Computed values

r2SCAN meta-GGA run on AgAu2Al6 (P-3m1), (0001) surface finished: specific surface energy = 1.2 J/m^2
r2SCAN meta-GGA run on tetragonal Ti3Cu4Sn4 (P-42m), (101) surface plane finished: specific surface energy = 1.5 J/m^2
r2SCAN meta-GGA run on cubic CaLu2O4 (Fd-3m), (211) surface plane (remark: may be polar) finished: specific surface energy = 1.6 J/m^2
r2SCAN meta-GGA run on cubic HfCo15Ga16 (Fm-3m), (110) surface plane finished: specific surface energy = 1.5 J/m^2
r2SCAN meta-GGA run on FeCoB (P4/mbm), (111) surface finished: specific surface energy = 2.8 J/m^2
r2SCAN meta-GGA run on rhombohedral GaTaN2 (R3m), (11-20) surface plane finished: specific surface energy = 1.1 J/m^2
r2SCAN meta-GGA run on trigonal Zr30In5BBi18 (P-31m), (10-10) surface plane finished: specific surface energy = 1.0 J/m^2
r2SCAN+rVV10 run on monoclinic CsGaTe2 (C2/c), (110) surface plane finished: specific surface energy = 0.2 J/m^2
r2SCAN meta-GGA run on orthorhombic La3AlC (Imma), (101) surface plane finished: specific surface energy = 0.8 J/m^2
r2SCAN+rVV10 run on rhombohedral BiSb3Te6 (R3m), (0001) surface plane finished: specific surface energy = 0.2 J/m^2
r2SCAN meta-GGA run on rhombohedral Lu6MgPt7 (R-3), (3-2-12) surface plane finished: specific surface energy = 1.2 J/m^2
r2SCAN meta-GGA run on monoclinic Cs3La8Ge7Se9 (Cm), (001) surface plane finished: specific surface energy = 0.3 J/m^2
DFT (PBEsol) run on trigonal ScHf3N4Te2 (P-3m1), (0001) surface plane finished: specific surface energy = 0.6 J/m^2
r2SCAN meta-GGA run on orthorhombic Sc2Ir3Al9 (Cmcm), (310) surface plane finished: specific surface energy = 1.7 J/m^2
r2SCAN meta-GGA run on hexagonal Zr4PbO2 (P6_3/mmc), (10-15) surface plane finished: specific surface energy = 1.3 J/m^2
r2SCAN meta-GGA run on ReAlSi (I4mm), (103) surface (remark: may be polar) finished: specific surface energy = 2.7 J/m^2
r2SCAN meta-GGA run on monoclinic Th3HfO8 (P2_1/c), (411) surface plane (remark: perhaps lowered by a distortion) finished: specific surface energy = 1.0 J/m^2
r2SCAN meta-GGA run on Hf3Co4Be7Si (Fm-3m), (100) surface finished: specific surface energy = 2.3 J/m^2
r2SCAN meta-GGA run on tetragonal CuAlSi2N4 (I-4), (101) surface plane (remark: may be polar) finished: specific surface energy = 2.5 J/m^2
r2SCAN meta-GGA run on palmierite-type Sr3(PO4)2, (0001) surface plane finished: specific surface energy = 0.6 J/m^2
r2SCAN meta-GGA run on tetragonal Sr2AlSi2O6N (P-42_1m), (102) surface plane finished: specific surface energy = 1.5 J/m^2
r2SCAN meta-GGA run on Ti3W3Be4Si2 (Amm2), (001) surface finished: specific surface energy = 3.2 J/m^2
r2SCAN+rVV10 run on SbAs7O20 (P1), (012) surface (remark: may be polar) finished: specific surface energy = 1.4 J/m^2
r2SCAN meta-GGA run on hexagonal Mg3Pt5B (P6_3/mcm), (11-21) surface plane finished: specific surface energy = 1.2 J/m^2